Formula; Symmetry; Theory; Remark; ΔE_mix vs. P-62m TiO and P-62m ZrO [meV per atom]
TiZr5O6; P-6, no. 174; LDA; doubtful: it includes the strain energy of another functional's geometry; 23.09